Computed values

hybrid DFT (HSE06) gives the neutral iron vacancy in Zr2FeAl3 (R-3m, #166) (supercell size: 24 atoms, reference: pure elements) (remark: doubtful: it includes the strain energy of another functional's geometry) a formation energy E_f of 1.47 eV.

hybrid DFT (HSE06) gives the neutral hafnium vacancy (site 1 of 4) in ordered Hf0.875Zr0.125N (P-1, #2) (supercell size: 32 atoms, reference: pure elements) (remark: doubtful: it includes the strain energy of another functional's geometry) a formation energy E_f of 1.56 eV.

MACE-MPA-0 (machine-learned potential) gives neutral interstitial oxygen in RuIr3O8 (Immm, #71) (supercell size: 24 atoms, reference: pure elements) a formation energy E_f of 2.82 eV.

DFT (r2SCAN) predicts that the neutral tin vacancy (site 1 of 2) in ordered Sn0.75Si0.25O2 (Immm, #71) (supercell size: 36 atoms, reference: pure elements) has a formation energy E_f of 12.04 eV.

DFT (r2SCAN) predicts that neutral interstitial oxygen in Ba3LaRu2O9 (P63/mmc, #194) (supercell size: 30 atoms, reference: pure elements) has a formation energy E_f of 0.68 eV.

r2SCAN+D3(BJ) predicts that a neutral Sn vacancy (site 2 of 2) in ZrSn4Se10 (P-3m1) (45-atom cell, from the pure elements) (remark: doubtful: the cell's symmetry or starting geometry may have kept it from a lower structure) has a formation energy E_f of 5.33 eV.

SevenNet-0 (machine-learned potential) predicts that the neutral vanadium vacancy (8-fold site) in V3Pd2 (I4/mmm, #139) (V-rich environment, 25 atoms per supercell) has a formation energy E_f of 2.34 eV.

hybrid DFT (HSE06) gives the neutral vanadium vacancy in VAu (P4/nmm, #129) (V-rich environment, 32 atoms per supercell) (remark: doubtful: it includes the strain energy of another functional's geometry) a formation energy E_f of 1.40 eV.

PET-OMat-S (machine-learned potential) predicts that neutral bismuth on the tin site (site 1 of 2) in Pd12Sn3Bi (P4/mmm, #123) (supercell size: 32 atoms, reference: pure elements) has a formation energy E_f of 1.10 eV.

vdW-DF2 predicts that the neutral manganese vacancy (site 1 of 5) in TiMn3 (P3m1, #156) (Mn-rich environment, 36 atoms per supercell) (remark: doubtful: it includes the strain energy of another functional's geometry) has a formation energy E_f of 1.95 eV.

BLYP+D3 predicts that the neutral tellurium vacancy (site 4 of 7) in CdZn6Te7 (R3m, #160) (supercell size: 42 atoms, reference: pure elements) (remark: doubtful: it includes the strain energy of another functional's geometry) has a formation energy E_f of 3.05 eV.

r2SCAN+SOC gives the neutral arsenic vacancy in CsCuAs (C2/m, #12) (supercell size: 36 atoms, reference: pure elements) (remark: doubtful: it includes the strain energy of another functional's geometry) a formation energy E_f of 1.76 eV.

AM05 predicts that neutral interstitial gallium in ordered Ga0.5Al0.5Sb (C222, #21) (supercell size: 24 atoms, reference: pure elements) (remark: doubtful: it includes the strain energy of another functional's geometry) has a formation energy E_f of 1.43 eV.

PET-OMat-S+D3(BJ) (machine-learned potential) predicts that neutral antimony on the tellurium site (site 5 of 9) in InSb5Te9 (P1, #1) (supercell size: 30 atoms, reference: pure elements) has a formation energy E_f of 0.56 eV.

DFT (r2SCAN) gives a neutral Te vacancy (site 2 of 5) in Hg6SeTe5 (Pm) (24-atom cell, from the pure elements) a formation energy E_f of 1.38 eV.

DFT-PBEsol gives the neutral vanadium vacancy in Ag2AuVS4 (I-42m, #121) (supercell size: 32 atoms, reference: pure elements) a formation energy E_f of 4.60 eV.

DFT (r2SCAN) predicts that a neutral interstitial lithium atom in ordered Si0.5Ge0.5 (Pmmn, #59) (Ge-rich environment, 32 atoms per supercell) has a formation energy E_f of 0.30 eV.

DFT (r2SCAN) predicts that neutral aluminum on the phosphorus site (site 4 of 6) in AlB2P3 (P3m1, #156) (supercell size: 36 atoms, reference: pure elements) has a formation energy E_f of 2.51 eV.

BLYP predicts that neutral gold on the magnesium site (site 1 of 2) in Mg3Au12In (P4/mmm, #123) (supercell size: 32 atoms, reference: pure elements) (remark: doubtful: it includes the strain energy of another functional's geometry) has a formation energy E_f of 1.87 eV.

hybrid DFT (HSE06) gives the neutral phosphorus vacancy (site 1 of 4) in InGa6P7 (Imm2, #44) (supercell size: 28 atoms, reference: pure elements) (remark: doubtful: it includes the strain energy of another functional's geometry) a formation energy E_f of 3.86 eV.

DFT (LDA) gives a neutral Al vacancy in In2AlN2As (Imm2) (30-atom cell, from the pure elements) (remark: doubtful: it includes the strain energy of another functional's geometry) a formation energy E_f of 4.36 eV.

DFT (r2SCAN) predicts that a neutral interstitial hydrogen atom in InCdGaF6 (P312, #149) (supercell size: 27 atoms, reference: pure elements) has a formation energy E_f of 2.31 eV.

hybrid DFT (HSE06) gives a neutral O vacancy (site 2 of 2) in BaTa5O8 (P4/m) (28-atom cell, from the pure elements) (remark: doubtful: it includes the strain energy of another functional's geometry) a formation energy E_f of 5.87 eV.

DFT (r2SCAN) gives a neutral Cd-on-Mg antisite (next to 1 S and 3 Te) in Mg2Cd3S4Te (R3m) (40-atom cell, from the pure elements) a formation energy E_f of 1.24 eV.

optB88-vdW gives the neutral boron vacancy in Ga2Al3BN6 (R3, #146) (supercell size: 48 atoms, reference: pure elements) (remark: doubtful: it includes the strain energy of another functional's geometry) a formation energy E_f of 8.03 eV.

PET-OMAD-S (machine-learned potential) gives the neutral silicon vacancy (site 2 of 5) in Ge2Si9C (Cm, #8) (supercell size: 48 atoms, reference: pure elements) a formation energy E_f of 1.98 eV.

DFT-PBEsol predicts that neutral gallium on the zinc site in ScZnGa5 (P4/mmm, #123) (supercell size: 28 atoms, reference: pure elements) has a formation energy E_f of 0.39 eV.

DFT (LDA) gives the neutral mercury vacancy (site 1 of 2) in Cd2HgSeTe2 (P3m1, #156) (supercell size: 36 atoms, reference: pure elements) (remark: doubtful: it includes the strain energy of another functional's geometry) a formation energy E_f of 2.07 eV.

DFT (LDA) predicts that the neutral aluminum vacancy (site 1 of 2) in Ga2AlP3 (P3m1, #156) (supercell size: 36 atoms, reference: pure elements) (remark: doubtful: it includes the strain energy of another functional's geometry) has a formation energy E_f of 4.96 eV.

hybrid DFT (HSE06) predicts that neutral magnesium on the yttrium site in Mg2YAu (F-43m, #216) (supercell size: 32 atoms, reference: pure elements) (remark: doubtful: it includes the strain energy of another functional's geometry) has a formation energy E_f of 1.23 eV.

r2SCAN+D3(BJ)-ATM gives neutral magnesium on the gold site (4-fold site) in Sr2MgAu3Al4 (P-4m2, #115) (supercell size: 30 atoms, reference: pure elements) a formation energy E_f of 1.24 eV.

r2SCAN-L predicts that a neutral interstitial carbon atom in Ag12Zn3Al (P4/mmm, #123) (supercell size: 32 atoms, reference: pure elements) (remark: doubtful: it includes the strain energy of another functional's geometry) has a formation energy E_f of 3.16 eV.